Computed values

r2SCAN+rVV10 run on Pca2₁ HfO₂ with 6.25% Sr on cation sites, compensated by vacancies on 3.12% of O sites, (001) film, -2% biaxial strain, one Hf₃₀Sr₂O₆₂ SQS (remark: not checked against measurements) finished: mean static dielectric constant at fixed strain = 19.9, film k value (static, out-of-plane, fixed strain) = 22.0, mean optical dielectric constant = 4.65, static dielectric tensor component ε11 at fixed strain, with 1 along the long axis a = 18.0, ε22(0), electronic plus ionic, at fixed strain = 19.7, static k value along the polar c axis at fixed strain = 22.0
r²SCAN run on tetragonal P42/nmc phase of HfO₂ with Al (12.5% of cation sites) and Ge (6.25% of cation sites), charge-balanced by vacancies on 3.12% of the O sublattice, σ = 0, single SQS configuration, Hf₂₆Al₄Ge₂O₆₂ (remark: the same calculation in r2SCAN+rVV10 missed its lab check; the tetragonal cell is distorted, and is tetragonal only on average) finished: mean static dielectric constant at fixed strain = 22.7, lowest principal static dielectric constant at constant strain = 18.6, intermediate principal static dielectric constant at constant strain = 23.0, maximum principal value of the clamped static dielectric tensor (constant strain) = 26.4
r²SCAN run on ZrO₂, polar orthorhombic phase (Pca21), (001)-oriented film, -2% biaxial strain (remark: not checked against measurements) finished: mean static dielectric constant at fixed strain = 24.0, film k value (static, out-of-plane, fixed strain) = 26.4, mean optical dielectric constant = 5.05, static dielectric tensor component ε11 at fixed strain, with 1 along the long axis a = 20.6, ε22(0), electronic plus ionic, at fixed strain = 25.0, static k value along the polar c axis at fixed strain = 26.4
HSE run on Pca2₁ ZrO₂ with 6.25% Mg on cation sites, compensated by vacancies on 3.12% of O sites, σ = 0, single SQS configuration, Zr₃₀Mg₂O₆₂ (remark: linear only in small fields) finished: mean static dielectric constant at fixed strain = 26.3, static dielectric tensor component ε11 at fixed strain, with 1 along the long axis a = 20.2, ε22(0), electronic plus ionic, at fixed strain = 25.9, static k value along the polar c axis at fixed strain = 32.8
r²SCAN run on vacancy-compensated Ga-doped ZrO₂ (monoclinic, P21/c) with 12.5% Ga on cation sites and 3.12% vacancies on O sites, epitaxial constraint: polar phase (001), biaxial strain 0%, orientation of lowest energy for this phase, 1 SQS, Zr₂₈Ga₄O₆₂ (remark: not checked against measurements) finished: mean static dielectric constant at fixed strain = 20.4, out-of-plane static dielectric constant (constant strain, long axis parallel to the film normal, twofold axis perpendicular to it) = 17.1, mean optical dielectric constant = 4.77, lowest principal static dielectric constant at constant strain = 16.9, intermediate principal static dielectric constant at constant strain = 21.3, maximum principal value of the clamped static dielectric tensor (constant strain) = 22.8
GGA-PBEsol run on tetragonal (P42/nmc) Hf0.5Zr0.5O2 with Be on 3.12% of the cation sites and compensating vacancies on 1.56% of the O sites, clamped to the polar phase's (001) plane at -2% biaxial strain, in its own lowest orientation, one quasi-random Zr16Hf15BeO63 cell (remark: the same calculation in r2SCAN+rVV10 missed its lab check) finished: mean static dielectric constant at fixed strain = 40.5, static κ normal to the film at fixed strain, in-plane fourfold axis = 53.5, lowest principal static dielectric constant at constant strain = 20.1, intermediate principal static dielectric constant at constant strain = 41.8, maximum principal value of the clamped static dielectric tensor (constant strain) = 59.5
r2SCAN+rVV10 run on Pca2₁ ZrO₂ with 6.25% In on cation sites, compensated by vacancies on 1.56% of O sites, (111) film, 0% biaxial strain, one Zr₃₀In₂O₆₃ SQS (remark: not checked against measurements) finished: mean static dielectric constant at fixed strain = 24.6, film k value (static, out-of-plane, fixed strain) = 24.4, mean optical dielectric constant = 5.00, static dielectric tensor component ε11 at fixed strain, with 1 along the long axis a = 20.9, ε22(0), electronic plus ionic, at fixed strain = 25.8, static k value along the polar c axis at fixed strain = 27.3
LDA run on perovskite SrTiO3 with 4 Ba for Sr in 8 formula units, one quasi-random cell, (001) film clamped to the lattice of SrRuO3, space group P42mc, pseudocubic axes a ≤ b, single domain at 0 K and fixed strain (remark: the same calculation in r2SCAN+rVV10 missed its lab check; for one orientation of the dopants; the cell is polar, so this may be a frozen ferroelectric's response; omits the quantum motion that keeps real SrTiO3 non-polar) finished: directionally averaged static relative permittivity εr = 160, out-of-plane static dielectric constant = 56.8, static dielectric tensor component εaa = 211, zero-frequency dielectric constant for E ∥ b = 211, static dielectric constant along c = 56.8